Calculated properties

r2SCAN predicts that Zr3Pd4P4 (Immm, orthorhombic) has an energy of formation of -1.00 eV per atom.